Computed values

The reaction H* + H* → H2(g) (recombinative desorption) at neighbouring atoms of two dimers in one row (Si-H and Ge-H) on H-terminated Si(001)-(2×1) (cell cross-section 2.36 nm² parallel to the surface) was studied in r2SCAN+rVV10, where its zero-point correction to the activation barrier equals -0.09 eV and its ΔZPE of reaction (to separated products) equals -0.15 eV.

Within PBEsol on r2SCAN geometries, vacancy-mediated migration of Co in diniobium nitride (Nb<sub>2</sub>N) [P-31m, no. 162] (substitutional on the Nb site, paired with V_Nb) (remark: the same calculation in r2SCAN missed its lab check; a lower path may be missing) is found to have a diffusion activation energy at constant vacancy concentration of 2.33 eV.

Within r2SCAN+rVV10 on r2SCAN geometries, interstitially incorporated Mn in amorphous SiO<sub>2</sub> (E<sub>F</sub> halfway between the valence and conduction band edges) (remark: not checked against measurements; a learned potential made the glass) is found to have a most stable charge state of 1 e.

An In atom (neighbours O at 2.10, 2.13, 2.15, 2.17 and 2.44 Å; nearest metal Zn at 2.90 Å; 2.28 Å from the defect) at an O vacancy (charge +2; the missing O was bonded to 4 In; nearest metals In at 2.3 Å, In at 2.4 Å, In at 2.5 Å, In at 2.6 Å and In at 3.6 Å) in a-In–Ga–Zn–O with cation ratio In:Ga:Zn = 3:1:1 was studied in HSE06 on r2SCAN geometries (remark: such values missed their lab check, which had only other elements; a learned potential made the glass), where its ¹¹⁵In C_Q equals -229 MHz and its asymmetry η<sub>Q</sub> of the quadrupole coupling tensor equals 0.42.

The etch step (*O)Si(OH)3 + H2O(g) → *OH + Si(OH)4(g) (H2O breaking the last Si-O back bond, with a neighbouring group of the surface as the proton's relay; once the site has reacted with 1 H2O) on OH-terminated a-SiO<sub>2</sub>, 4.1 OH/nm² (four-coordinate silicon site, initial bond distances to oxygen 1.61, 1.62, 1.63 and 1.64 Å, 1.45 nm² cell) was studied in r2SCAN+rVV10 (remark: not checked against measurements; one patch of a glass that a learned potential made; one site of one small amorphous model; the surface is metastable, as it has a lower form), where its pre-reaction adsorption energy, negative for a bound state equals -0.65 eV, its reaction energy from the separated reactants to the separated products equals 0.84 eV, its reaction energy ΔE = E(separated products) − E(separated reactants), best site found equals 0.75 eV, its energy of the adsorbed product state with respect to the separated reactants equals -0.48 eV and its desorption energy of the volatile product equals 1.32 eV.

Within DD-PBE0, interstitial H in non-crystalline Ga-Zn oxide of metal ratio Ga:Zn = 1:2 (sample #7, 156 atoms) (remark: a learned potential made the glass; not checked against measurements) is found to have a depth of the (+1/-1) level below the conduction band edge with each charge state at its most stable site and only the hydride counted at -1 of -0.02 eV and an energy separation E<sub>C</sub> − E<sub>T</sub> for the +1/-1 transition between the lowest-energy sites of the two charge states of -0.02 eV.

the reaction Ir(acac)* + O* → Ir(CH3C(O)CC(CH3)O)* + OH* on Ir(111) (acac: acetylacetonate) was studied in rev-vdW-DF2, where its stretched C-H bond length in the TS geometry (bond breaking) equals 1.37 Å, its hydrogen-oxygen distance in the activated complex (bond being formed) equals 1.25 Å, its ν‡ (magnitude of the imaginary frequency, fixed slab) equals 1233 cm^-1, its net QTAIM charge on the adsorbate in the transition state equals -0.88 e and its ZPE correction to E<sub>a</sub>,fwd equals -0.14 eV.

Within harmonic transition-state theory on r2SCAN+rVV10//rev-vdW-DF2, the reaction CH2CN* + O* → CHCN* + OH* on Mo(110) (remark: the same calculation in rev-vdW-DF2 missed its lab check on barriers) is found to have a base-10 logarithm of the per-site forward rate constant in s⁻¹ at 200 °C and unit coverages of -4.0, a base-10 logarithm of the per-site forward rate constant in s⁻¹ at 300 °C and unit coverages of -1.0, a base-10 logarithm of the per-site forward rate constant in s⁻¹ at 400 °C and unit coverages of 1.1 and a log10 of the backward rate constant in site⁻¹ s⁻¹ at 300 °C and unit coverages of 5.7.

The 12 non-hydroxyl O atoms (those within 4 Å of the defect) at interstitial H (charge +1; as a hydroxyl; nearest metals Ga at 2.4 Å, In at 2.4 Å, Zn at 2.5 Å, Ga at 2.6 Å and Ga at 2.9 Å) in a-In–Ga–Zn–O with cation ratio In:Ga:Zn = 2:3:1 was studied in DFT (r2SCAN) (remark: not checked against measurements; a learned potential made the glass; without the cell's charged background, about 0.2 eV higher per unit of positive charge), where its initial-state contribution to the mean oxygen 1s binding-energy shift from the same atoms in the absence of the defect equals 0.16 eV.

Within r2SCAN with HSE06 band edges, a Pt-on-Si substitution (Pt<sub>Si</sub>) in 4H-silicon carbide (site 2b, first coordination shell 4 × C, average site–C distance 1.89 Å) is found to have a highest thermodynamically stable charge state of 2 e and a lower limit of the stable charge states of -2 e.

Within r2SCAN+rVV10 on rev-vdW-DF2 geometries, an ordered monolayer of the sulfonic acid C6H6O3S (R-SO3H → RSO3* + H*, R = phenyl, H* on a surface anion) on HfO<sub>2</sub>(-111) (monoclinic, clean surface) (remark: this kind of calculation missed its lab check) is found to have a most favorable packing density by energy per molecule (2.29 or 4.58) of 2.29 molecules/nm².

the elementary step TaNF<sub>4</sub>* → TaNF<sub>3</sub>* + F* on the N-terminated (10-11) surface of ε-phase TaN was studied in r2SCAN+rVV10//rev-vdW-DF2 (remark: this method puts whole depositions too far uphill), where its reaction energy with each species adsorbed separately equals -1.07 eV.

Within ωB97M-V without VV10//ωB97X-D3(BJ), gaseous SiCl2(OEt) (name: dichloro(ethoxo)silicon) is found to have a μ of 2.55 D.

an intermediate in the gas-phase ligand-exchange reaction CuI + AlH<sub>3</sub> → CuH + AlH<sub>2</sub>I (singlet state, old and new bonds both present) was studied in r2SCAN-D4//ωB97X-D3(BJ) (remark: not checked against measurements), where its H<sub>rel</sub> (298 K, separated reactants as zero) equals -180.5 kJ/mol.

Within r2SCAN+rVV10, one Pd atom on free-standing pristine monolayer h-BN (remark: not checked against measurements) is found to have an energy barrier for passing through the monolayer from the landing site of 6.98 eV.

amorphous indium gallium zinc oxide (In:Ga:Zn = 2:1:3 in atomic ratio) with interstitial hydrogen (model 5 (162 atoms/cell), Fermi level at E<sub>C</sub>, reservoir ½H<sub>2</sub>) was studied in DD-PBE0 (remark: a learned potential made the glass; the activation energy is too high, to judge by measurements), where its E<sub>form</sub>,min + E<sub>mig</sub> (long-range), charge +1 equals 0.48 eV.

Within r2SCAN+rVV10, tetragonal P42/nmc Hf<sub>0.5</sub>Zr<sub>0.5</sub>O<sub>2</sub> with Al substituting 6.25% of the cation sites and charge-compensating vacancies on 1.56% of the O sites (+2% biaxial strain relative to the polar phase's (111) plane, lowest-energy orientation for this phase, one Hf<sub>15</sub>Zr<sub>15</sub>Al<sub>2</sub>O<sub>63</sub> SQS cell) (remark: the tetragonal cell is distorted, and is tetragonal only on average) is found to have an average Born effective charge of Al of 3.19 e, an average Born effective charge of Hf of 5.16 e, an average Born effective charge of Zr of 5.32 e and an average Born effective charge of O of -2.60 e.

Within rev-vdW-DF2, the surface reaction AlBrCl<sub>2</sub>_ads → AlBrCl_ads + Cl_ads on Al<sub>3</sub>Sc(111), Al/Sc termination (remark: this method puts whole depositions too far uphill) is found to have a reaction energy with each species adsorbed separately of -0.12 eV.

Within transition-state theory on ωB97M-V//r2SCAN+rVV10, the reaction O-H* + Ru(EtCp)2 → O-Ru(EtCp)* + EtCpH (Ru(EtCp)2 = bis(ethylcyclopentadienyl)ruthenium) at a full inhibitor layer of butanal (bound by butanal + H* → C4H9O*; 3.0 per nm²), less one molecule per cell, on hydroxylated monoclinic ZrO<sub>2</sub>(-111) facet bearing 4.5 bridging OH groups per square nanometer (1.33 nm² surface unit cell, gas-phase pressure of 10 Pa) (remark: not checked against measurements; an unconfirmed saddle; the separated products may be too high; with estimated vibrations) is found to have a log₁₀ of the net reaction rate per surface site (s⁻¹) at 150 °C, side reactions ignored of -20.5, a log₁₀ of the net reaction rate per surface site (s⁻¹) at 250 °C, side reactions ignored of -16.5 and a log₁₀ of the net reaction rate per surface site (s⁻¹) at 350 °C, side reactions ignored of -14.1.

Within scalar-relativistic PBE0, the isolated neutral In–Lu diatomic system (most stable electronic state found, E = 0 for the dissociated atoms) (remark: not checked against measurements) is found to have a pair interaction energy at an interatomic distance of 0.4 Å of 7781.9 eV, a pair interaction energy at an interatomic distance of 0.45 Å of 5363.9 eV, a pair interaction energy at an interatomic distance of 0.5 Å of 3779.7 eV, a pair interaction energy at an interatomic distance of 0.6 Å of 2030.7 eV, a pair interaction energy at an interatomic distance of 0.7 Å of 1159.2 eV and a pair interaction energy at an interatomic distance of 0.8 Å of 678.3 eV.

Within DFT (r2SCAN), an O atom (bonded to 1 In and 3 Zn; to 2 In, 1 Ga and 1 Zn without the defect; 1.82 Å from the defect) at interstitial H (charge -1; as a hydroxyl; nearest metals Zn at 2.2 Å, Zn at 2.3 Å, Ga at 2.4 Å, In at 2.7 Å and In at 3.0 Å) in amorphous-phase InGaZnO<sub>4</sub> (remark: such values missed their lab check; a learned potential made the glass; it may ionize in a larger cell; metals trap two of the electrons, and in HSE06 such forms are almost never as stable as charge +1; includes a lasting rearrangement of the glass) is found to have a C_Q (e²qQ/h) of ¹⁷O of 1.61 MHz and an asymmetry η<sub>Q</sub> of the quadrupole coupling tensor of 0.61.

Within DFT (PBEsol), polar orthorhombic (Pca21) ZrO<sub>2</sub> with Ta on 3.12% of the cation sites and N on 1.56% of the anion sites (zero stress, single Zr<sub>31</sub>TaO<sub>63</sub>N SQS, homogeneous polarization switching via the tetragonal phase) (remark: not checked against measurements) is found to have a ferroelectric switching energy barrier of 42.1 meV per formula unit, a total energy change on polarization reversal with the dopant configuration frozen of 0.2 meV per formula unit and a half the switched polarization along c of 54.4 μC/cm².

Within B2GP-PLYP-D3(BJ)//ωB97X-D3(BJ), the gas-phase ion-pair formation e⁻ + SiPh → Si⁺ + Ph⁻ + e⁻ (remark: not checked against measurements) is found to have a thermochemical onset at 0 K of 10.54 eV.

amorphous indium gallium zinc oxide (In:Ga:Zn = 2:1:2 in atomic ratio) with interstitial hydrogen (mean over sites, Fermi level at the conduction band minimum, against ½H<sub>2</sub>) was studied in DD-PBE0 (remark: a learned potential made the glass; not checked against measurements; some of its traps are shallow in r2SCAN, and may ionise in a larger cell), where its E<sub>form</sub>, charge state -1 equals 0.29 eV.